First-principles data

Q: What does DFT (r2SCAN) give for neutral interstitial H in Ta$_8$Mo in I4/mmm (calculated in a cell of 27 atoms)?
A: The density of states within about 0.4 eV of the Fermi level is 1.091 states/eV per atom.

Task: estimate the TASK result for Sc substituting for Ti in Ti3Ni2Au3 in P-62m (1 in 9) (remark: doubtful: the average over energy may be far from the value at the Fermi level itself, and can even change the other way).
Answer: density of states within about 0.4 eV of the Fermi level 0.670 states/eV per atom